First-principles data

magnesium oxide [#225], N interstitial | HSE (remark: a lower state may be missing; the carriers may be the host's own; a charge may not be stable; the host's gap may be too narrow; this method missed its lab check) | charge-state transition level (+3/+1) referenced to the VBM: 0.60 eV | charge-state transition level (+3/+1) under the CBM: 5.93 eV